DFT results

compound & space group & functional & result \\
\hline
CuGaSi2As4 & I-4 & a calculation of effective masses (r²SCAN on HSE06's structure, without spin-orbit coupling) & avg. m$_{h}$* 0.34 m_e; DOS effective mass of electrons m$_{de}$ 0.27 m_e; electron effective mass in the lightest direction 0.17 m_e; m*$_{e}$ along the heaviest axis 0.18 m_e; vertical energy gap from the conduction band edge to the next band up 0.86 eV; hole density-of-states effective mass 0.40 m_e \\
Se$_{2}$S & P3m1 & r²SCAN, averaged at 300 K & avg. m$_{h}$* 0.39 m_e \\
KLuSe2 & R-3m & a calculation of effective masses (r²SCAN on HSE06's structure, without spin-orbit coupling) & avg. m$_{h}$* 0.68 m_e; DOS effective mass of electrons m$_{de}$ 1.41 m_e; electron effective mass in the lightest direction 0.45 m_e; m*$_{e}$ along the heaviest axis 0.77 m_e; vertical energy gap from the conduction band edge to the next band up 2.32 eV; hole density-of-states effective mass 1.41 m_e \\
GaCr3S6 & R3 & r²SCAN, averaged at 300 K & avg. m$_{h}$* 1.24 m_e \\
CsGeIBr2 & Amm2 & r²SCAN+rVV10, averaged at 300 K & avg. m$_{h}$* 0.11 m_e \\
spinel Al$_{2}$HgSe$_{4}$ & - & a calculation of effective masses (r²SCAN on HSE06's structure, without spin-orbit coupling) & avg. m$_{h}$* 0.56 m_e; DOS effective mass of electrons m$_{de}$ 0.07 m_e; electron effective mass in the lightest direction 0.08 m_e; m*$_{e}$ along the heaviest axis 0.08 m_e; vertical energy gap from the conduction band edge to the next band up 0.41 eV; hole density-of-states effective mass 4.76 m_e \\
Na4CdAs2 & R-3m & a calculation of effective masses (r²SCAN on HSE06's structure, without spin-orbit coupling) & avg. m$_{h}$* 1.28 m_e; DOS effective mass of electrons m$_{de}$ 0.19 m_e; electron effective mass in the lightest direction 0.14 m_e; m*$_{e}$ along the heaviest axis 0.23 m_e; vertical energy gap from the conduction band edge to the next band up 2.40 eV; hole density-of-states effective mass 3.09 m_e \\
BiLi$_{3}$S$_{3}$ & Pmn2$_{1}$ & r²SCAN+rVV10, averaged at 300 K & avg. m$_{h}$* 0.47 m_e \\
BeSiN$_{2}$ & Pmc2$_{1}$ & r²SCAN, averaged at 300 K & avg. m$_{h}$* 1.72 m_e \\
PdAgLiCl$_{6}$ & P312 & r²SCAN, averaged at 300 K & avg. m$_{h}$* 0.966 m_e \\
MnNiTl$_{2}$O$_{6}$ & P2$_{1}$/m & r²SCAN+U, averaged at 300 K & avg. m$_{h}$* 2.46 m_e \\
Mn$_{2}$MgSb$_{2}$ & P$\bar{3}$m1 & r²SCAN+rVV10, averaged at 300 K & avg. m$_{h}$* 0.86 m_e \\
MnCoLa$_{2}$O$_{6}$ & C2/m & r²SCAN, averaged at 300 K & avg. m$_{h}$* 5.21 m_e \\
MgSr$_{3}$Ge$_{2}$O$_{8}$ & P2$_{1}$/c & r²SCAN, averaged at 300 K & avg. m$_{h}$* 5.68 m_e \\
γ-P$_{3}$N$_{5}$ & - & a calculation of effective masses (r²SCAN on HSE06's structure, without spin-orbit coupling) & avg. m$_{h}$* 1.05 m_e; DOS effective mass of electrons m$_{de}$ 2.53 m_e; electron effective mass in the lightest direction 0.84 m_e; m*$_{e}$ along the heaviest axis 1.67 m_e; vertical energy gap from the conduction band edge to the next band up 1.29 eV; density-of-states mass m$_{d}$* for holes calculated with r2SCAN 3.19 m_e \\
Pt$_{3}$PdS$_{4}$ & P4$_{2}$/m & r²SCAN+rVV10, averaged at 300 K & avg. m$_{h}$* 0.90 m_e \\
Ag$_{3}$RbTeSe & C2/m & r²SCAN+rVV10, averaged at 300 K & avg. m$_{h}$* 0.44 m_e \\
Pb2IBr2Cl & Pmc21 & r²SCAN+rVV10, averaged at 300 K & avg. m$_{h}$* 0.76 m_e \\
In$_{4}$Te$_{4}$SeS & P3m1 & r²SCAN+rVV10, averaged at 300 K & avg. m$_{h}$* 1.52 m_e \\
AlGa$_{2}$N$_{3}$ & Cmc2$_{1}$ & a calculation of effective masses (r²SCAN on HSE06's structure, without spin-orbit coupling) & avg. m$_{h}$* 1.63 m_e; DOS effective mass of electrons m$_{de}$ 0.25 m_e; electron effective mass in the lightest direction 0.24 m_e; m*$_{e}$ along the heaviest axis 0.26 m_e; vertical energy gap from the conduction band edge to the next band up 2.36 eV; hole density-of-states effective mass 2.40 m_e \\
Tl2IBr & Cmcm & r²SCAN+rVV10, averaged at 300 K & avg. m$_{h}$* 0.47 m_e \\
high-pressure orthorhombic FeP$_{4}$ & - & r²SCAN, averaged at 300 K & avg. m$_{h}$* 0.962 m_e \\
MgSbAsO6 & P312 & PBE, averaged at 300 K & avg. m$_{h}$* 4.85 m_e \\
Rb2PdS2 & Immm & r²SCAN+rVV10, averaged at 300 K & avg. m$_{h}$* 1.50 m_e \\